First-principles data

When ThNa2F6(10-10) surface [P-62m, hexagonal] (5.2 Å film) is calculated with r2SCAN, the E_vac − E_VBM is 8.01 eV.
When Si3GeSn2(100) surface [Imm2, orthorhombic] (4.1 Å film, hydrogen-capped) is calculated with r2SCAN, the E_vac − E_VBM is 4.91 eV.
When the (10-10) facet of barium zincate (BaZnO2) [P3121, trigonal] (6.8 Å film) is calculated with vdW-DF-C09, the E_vac − E_VBM is 3.61 eV.
We ran HSE06@PBE on HfBa2O4(001) surface [I4/mmm, tetragonal] (20.3 Å film) and found that its E_vac − E_VBM is 4.83 eV.